Computed values

Sr₂Pr₃As₄Br (R3̄m, no. 166) / DFT-HSE06 (remark: 4f levels left out) / theoretical least direct gap: 0.86 eV
(103) Ag₃Au₂ surface (I4/mmm, no. 139) / r2SCAN+rVV10 / surface energy: 1.3 J/m2
In3SiS4 (I-43m), (110) surface / DFT-r2SCAN (remark: perhaps lowered by a distortion) / surface energy: 0.0 J/m2
Mg₂GeSiN₄ (Pmn2₁, no. 31) / evGW0 / theoretical band gap: 4.8 eV
Ac₂Ti₂O₇ (Imma, no. 74) / DFT-r2SCAN / density: 7.39 g/cm³ / energy above competing phases: 146 meV/atom / cohesive energy: 6.79 eV/atom
LiFeF₄ (P2₁/c, no. 14) / r2SCAN+U, with HSE06's ε∞ / static permittivity: 9
Rb3CuGeS4 (P212121), temperature: 300 / Boltzmann equation in PET-MAD, on a structure that the potential relaxed and DFT didn't / mean width of the phonons, as a share of their frequency, at 300 K by the Boltzmann equation in a learned potential: 11.55 %
Mn3GeO8 (C2/m) / DFT-HSE06 / theoretical band gap: 2.4 eV
Pd₂In₂Ga (P3̄m1, no. 164) / DFT-r2SCAN / net moment: 0.0 μB/atom
(101̄) Cs₄Te₃O₉ surface (C2, no. 5) / DFT-r2SCAN / ionization energy: 5.3 eV
ordered PbTe₀.₅Se₀.₅ (R3̄m, no. 166), temperature: 900, bands: hse06, carriers: electrons, doping: 19 / strained cells' stresses (r2SCAN+rVV10) / longitudinal modulus, as AMSET was given it: 87 GPa
Ti₇Pd₉Sb₉ (C2, no. 5) / DFT-r2SCAN (remark: the magnetic order is undecided) / largest atomic moment: 0.84 μB / magnetisation: 0.02 T / size of the spin polarisation at Fermi level: 22 %
calcite-type LuBO₃, temperature: 300 / DFT-r2SCAN / lattice thermal conductivity along c at 300 K by the Boltzmann equation in r2SCAN: 9.41 W/(m K)
Na2MgSi (F-43m) / r2SCAN's bands fitted to HSE06's (with spin-orbit coupling) / band gap of the bands used, in HSE06 with spin-orbit coupling: 0.49 eV
CdZnNI (Pbca), temperature: 300 / Boltzmann equation in PET-MAD, on a structure that the potential relaxed and DFT didn't / share of the lattice thermal conductivity that is tunnelling between modes at 300 K by the Boltzmann equation in a learned potential: 27.88 % / share of the heat-carrying phonons' scattering that is by four-phonon collisions at 300 K by the Boltzmann equation in a learned potential: 15.6 % / free path beyond which half of the heat is carried at 300 K by the Boltzmann equation in a learned potential: 6.6 nm / lattice thermal conductivity along a at 300 K by the Boltzmann equation in a learned potential: 0.76 W/(m K) / lattice thermal conductivity along b at 300 K by the Boltzmann equation in a learned potential: 2.05 W/(m K) / lattice thermal conductivity along c at 300 K by the Boltzmann equation in a learned potential: 0.71 W/(m K)
(311̄) In₃SbTe₃ surface (Cm, no. 8) / r2SCAN+rVV10 / surface energy: 0.4 J/m2
RuTe₂ (P3̄1m, no. 162), temperature: 300 / Boltzmann equation in r2SCAN / mean lattice thermal conductivity in r2SCAN at 300 K: 8.8 W/(m K) / lattice thermal conductivity in its worst direction at 300 K by the Boltzmann equation in r2SCAN: 8.02 W/(m K) / ratio of the best direction's lattice thermal conductivity to the worst's at 300 K by the Boltzmann equation in r2SCAN: 1.30 / mean width of the phonons, as a share of their frequency, at 300 K by the Boltzmann equation in r2SCAN: 0.42 % / share of the lattice thermal conductivity that is tunnelling between modes at 300 K by the Boltzmann equation in r2SCAN: 1.41 %
3R-CuAlO₂, temperature: 300, grain: 20 / Boltzmann equation in PET-MAD, on a structure that the potential relaxed and DFT didn't / mean lattice thermal conductivity at 300 K by the Boltzmann equation in a learned potential: 61.91 W/(m K) / lattice thermal conductivity in its best direction at 300 K by the Boltzmann equation in a learned potential: 81.72 W/(m K) / lattice thermal conductivity in its worst direction at 300 K by the Boltzmann equation in a learned potential: 52.00 W/(m K) / ratio of the best direction's lattice thermal conductivity to the worst's at 300 K by the Boltzmann equation in a learned potential: 1.57 / mean lattice thermal conductivity with one isotope of each element at 300 K by the Boltzmann equation in a learned potential: 63.15 W/(m K) / mean width of the phonons, as a share of their frequency, at 300 K by the Boltzmann equation in a learned potential: 1.03 %; vs measured: thermal conductivity 3.5 W/(m K) (delafossite, 298 K, bulk material)
LiMg (Fd3̄m, no. 227), spin-orbit: if heavy / DFT-r2SCAN / logarithmic mean energy of the phonons that couple: 18.2 meV / product of λ and the phonons' mean square energy in r2SCAN, with any correction for spin-orbit coupling: 192 meV²
SnS2 (Fd-3m), (311) surface / r2SCAN+rVV10 / surface energy: 0.6 J/m2
Ni₅O₈ (P2/m, no. 10) / r2SCAN+U / volume: 10 Å³/atom
Al(NH₃)Br₃ (R3m, no. 160) / rev-vdW-DF2 / net moment: 0.0 μB/atom
Be2PCl (I-42d) / TASK / theoretical excess of the least direct gap over the band gap in TASK: 0.38 eV
(100) orthorhombic Zr₃N₄ surface / DFT-r2SCAN / surface energy: 1.6 J/m2
ilmenite KSbO₃ / DFT-HSE06 / theoretical least direct gap: 4.91 eV / density: 4.49 g/cm³ / energy above competing phases: -82 meV/atom
Na₂CuAsS₄ (I4̄, no. 82) / DFT-HSE06 / theoretical band gap: 2.4 eV
ScTi₂Co₂Sb₃ (Pmn2₁, no. 31), temperature: 600, bands: hse06, doping: 21 / Boltzmann transport in two models of scattering (r2SCAN's bands fitted to HSE06's, with spin-orbit coupling) / two-signed Seebeck coefficient at 600 K: 0.0 μV/K
ZrTaC2 (R-3m) / DFT-PBEsol / energy of formation: -0.8 eV/atom
BiGeTe₃ (R3̄, no. 148), temperature: 300 / r2SCAN+rVV10 / lattice thermal conductivity in its best direction at 300 K by the Boltzmann equation in r2SCAN: 2.36 W/(m K) / mean lattice thermal conductivity with one isotope of each element at 300 K by the Boltzmann equation in r2SCAN: 1.84 W/(m K) / share of the heat-carrying phonons' scattering that is by four-phonon collisions at 300 K by the Boltzmann equation in r2SCAN: 8.2 % / free path beyond which half of the heat is carried at 300 K by the Boltzmann equation in r2SCAN: 37.8 nm / lattice thermal conductivity along a at 300 K by the Boltzmann equation in r2SCAN: 2.36 W/(m K) / lattice thermal conductivity along b at 300 K by the Boltzmann equation in r2SCAN: 2.36 W/(m K)
Bi₂Mg₆Al₃SbTe₆ (P31m, no. 157) / DFT-HSE06 / theoretical band gap: 1.5 eV
(011̄3) Li₅BaYHgSb₄ surface (P3m1, no. 156) / DFT-r2SCAN (remark: may be polar) / surface energy: 0.5 J/m2
Ge₃TeSe₂ (P3m1, no. 156) / G₀W₀@r2SCAN (with r2SCAN's spin-orbit coupling added) / theoretical least direct gap by G0W0 with spin-orbit coupling: 0.78 eV / theoretical excess of the least direct gap over the band gap by G0W0 with spin-orbit coupling: 0.19 eV